First-principles data

## a-InGaZnO4 (cooling rate 270 K/ps), O atom (bonded to 1 In, 1 Ga and 1 Zn; 2.45 Å from the defect) at an O vacancy holding two H (charge 0; as two H on metals; the missing O was bonded to 2 In and 2 Zn; nearest metals Zn at 1.8 Å, Zn at 2.0 Å, In at 2.2 Å, Ga at 3.4 Å and Ga at 3.5 Å)
r2SCAN results
remark: not checked against measurements; a learned potential made the glass; includes a lasting rearrangement of the glass; with the core hole its sign may differ
O 1s binding energy shift in the initial-state approximation, relative to the O mean in the pristine film: -0.52 eV
initial-state chemical shift of the O 1s XPS binding energy from the same atom's defect-free value: -0.35 eV

## amorphous Ga2O3, O atom (bonded to 3 Ga; 2.82 Å from the defect) at an O vacancy (charge 0; the missing O was bonded to 3 Ga; nearest metals Ga at 1.5 Å, Ga at 1.7 Å, Ga at 2.0 Å, Ga at 2.8 Å and Ga at 3.1 Å)
r2SCAN results
remark: not checked against measurements; a learned potential made the glass; with the core hole its sign may differ
O 1s binding energy shift in the initial-state approximation, relative to the O mean in the pristine film: -0.46 eV
initial-state chemical shift of the O 1s XPS binding energy from the same atom's defect-free value: 0.07 eV

## amorphous multicomponent oxide with In, Ga and Zn cations in a mole ratio of 2:1:2, O atom (bonded to 1 In, 1 Ga and 2 Zn; 3.69 Å from the defect) at interstitial H (charge +1; as a hydroxyl; nearest metals In at 2.5 Å, In at 2.7 Å, In at 2.8 Å, Zn at 2.8 Å and In at 2.9 Å)
r2SCAN results
remark: not checked against measurements; a learned potential made the glass; includes a lasting rearrangement of the glass; without the cell's charged background, about 0.2 eV higher per unit of positive charge; with the core hole its sign may differ
O 1s binding energy shift in the initial-state approximation, relative to the O mean in the pristine film: -0.05 eV
initial-state chemical shift of the O 1s XPS binding energy from the same atom's defect-free value: 0.15 eV

## amorphous multicomponent oxide with In, Ga and Zn cations in a mole ratio of 1:1:2, O atom (bonded to 2 In, 1 Ga and 1 Zn; 3.43 Å from the defect) at an O vacancy (charge +2; the missing O was bonded to 2 In and 2 Zn; nearest metals Zn at 2.0 Å, In at 2.4 Å, In at 2.4 Å, Zn at 3.0 Å and Ga at 3.4 Å)
r2SCAN results
remark: not checked against measurements; a learned potential made the glass; includes a lasting rearrangement of the glass; without the cell's charged background, about 0.2 eV higher per unit of positive charge; with the core hole its sign may differ
O 1s binding energy shift in the initial-state approximation, relative to the O mean in the pristine film: 0.93 eV
initial-state chemical shift of the O 1s XPS binding energy from the same atom's defect-free value: 0.10 eV

## amorphous indium zinc oxide with an atomic In:Zn ratio of 5:1, O atom (neighbours Zn at 2.01 Å (which has 5 O), In at 2.17 Å (5 O), In at 2.23 Å (6 O), In at 2.31 Å (6 O); 3.99 Å from the defect) at interstitial H (charge -1; as H on metal; nearest metals In at 2.0 Å, In at 2.0 Å, In at 2.7 Å, In at 3.1 Å and In at 3.2 Å)
r2SCAN results
remark: not checked against measurements; a learned potential made the glass; usually not the lowest form at this charge; includes a lasting rearrangement of the glass; without the cell's charged background, about 0.2 eV higher per unit of positive charge; with the core hole its sign may differ
O 1s binding energy shift in the initial-state approximation, relative to the O mean in the pristine film: -0.40 eV
initial-state chemical shift of the O 1s XPS binding energy from the same atom's defect-free value: 0.25 eV

## amorphous indium gallium oxide with an atomic In:Ga ratio of 2:1, O atom (bonded to 2 In and 1 Ga; 2.27 Å from the defect) at an O vacancy (charge +2; the missing O was bonded to 2 In and 1 Ga; nearest metals Ga at 1.8 Å, In at 2.5 Å, In at 2.6 Å, In at 2.9 Å and In at 3.4 Å)
r2SCAN results
remark: not checked against measurements; a learned potential made the glass; includes a lasting rearrangement of the glass; without the cell's charged background, about 0.2 eV higher per unit of positive charge; with the core hole its sign may differ
O 1s binding energy shift in the initial-state approximation, relative to the O mean in the pristine film: 0.12 eV
initial-state chemical shift of the O 1s XPS binding energy from the same atom's defect-free value: 0.32 eV

## amorphous In-Ga-Zn oxide (In:Ga:Zn = 1:3:2), O atom (neighbours Ga at 1.85 Å (which has 4 O), Ga at 1.93 Å (4 O), Ga at 2.05 Å (5 O)), defect-free, quenched sample 2
r2SCAN results
remark: not checked against measurements; a learned potential made the glass
O 1s binding energy shift in the initial-state approximation, relative to the O mean in the pristine film: 0.43 eV

## amorphous multicomponent oxide with In, Ga and Zn cations in a mole ratio of 10:1:1, O atom (bonded to 4 In; 3.98 Å from the defect) at interstitial H (charge -1; as H on metal; nearest metals In at 1.9 Å, In at 2.2 Å, In at 2.5 Å, In at 3.4 Å and In at 3.6 Å)
r2SCAN results
remark: not checked against measurements; a learned potential made the glass; usually not the lowest form at this charge; includes a lasting rearrangement of the glass; without the cell's charged background, about 0.2 eV higher per unit of positive charge; with the core hole its sign may differ
O 1s binding energy shift in the initial-state approximation, relative to the O mean in the pristine film: 0.02 eV
initial-state chemical shift of the O 1s XPS binding energy from the same atom's defect-free value: 0.07 eV

## amorphous In-Ga-Zn oxide (In:Ga:Zn = 4:1:1), O atom (bonded to 2 In and 2 Zn; 3.39 Å from the defect) at interstitial H (charge -1; as H on metal; nearest metals Zn at 1.7 Å, In at 2.1 Å, Ga at 2.2 Å, In at 3.2 Å and In at 3.7 Å)
r2SCAN results
remark: not checked against measurements; a learned potential made the glass; usually not the lowest form at this charge; includes a lasting rearrangement of the glass; without the cell's charged background, about 0.2 eV higher per unit of positive charge; with the core hole its sign may differ
O 1s binding energy shift in the initial-state approximation, relative to the O mean in the pristine film: 0.02 eV
initial-state chemical shift of the O 1s XPS binding energy from the same atom's defect-free value: 0.05 eV

## amorphous indium zinc oxide with an atomic In:Zn ratio of 1:3, O atom (bonded to 2 In and 2 Zn; 2.11 Å from the defect) at an O vacancy holding two H (charge +2; as one H on metal and a hydroxyl; the missing O was bonded to 1 In and 3 Zn; nearest metals Zn at 2.0 Å, Zn at 2.3 Å, Zn at 2.4 Å, In at 2.4 Å and Zn at 3.2 Å)
r2SCAN results
remark: not checked against measurements; a learned potential made the glass; without the cell's charged background, about 0.2 eV higher per unit of positive charge; with the core hole its sign may differ
O 1s binding energy shift in the initial-state approximation, relative to the O mean in the pristine film: 0.13 eV
initial-state chemical shift of the O 1s XPS binding energy from the same atom's defect-free value: 0.14 eV

## amorphous In-Ga-Zn oxide (In:Ga:Zn = 1:3:6), O atom (bonded to 1 In, 1 Ga and 1 Zn; 3.62 Å from the defect) at an O vacancy holding one H (charge +1; as H on metal; the missing O was bonded to 1 Ga and 2 Zn; nearest metals Ga at 1.8 Å, Zn at 1.9 Å, Zn at 2.3 Å, Zn at 2.6 Å and Ga at 3.3 Å)
r2SCAN results
remark: not checked against measurements; a learned potential made the glass; without the cell's charged background, about 0.2 eV higher per unit of positive charge; with the core hole its sign may differ
O 1s binding energy shift in the initial-state approximation, relative to the O mean in the pristine film: -0.30 eV
initial-state chemical shift of the O 1s XPS binding energy from the same atom's defect-free value: 0.13 eV

## amorphous indium gallium oxide with an atomic In:Ga ratio of 1:1, O atom (bonded to 3 In; 3.29 Å from the defect) at an O vacancy (charge 0; the missing O was bonded to 2 In and 1 Ga; nearest metals Ga at 1.7 Å, In at 1.9 Å, In at 2.0 Å, Ga at 3.7 Å and In at 3.7 Å)
r2SCAN results
remark: not checked against measurements; a learned potential made the glass; the structure isn't a minimum in HSE06; with the core hole its sign may differ
O 1s binding energy shift in the initial-state approximation, relative to the O mean in the pristine film: 0.10 eV
initial-state chemical shift of the O 1s XPS binding energy from the same atom's defect-free value: 0.07 eV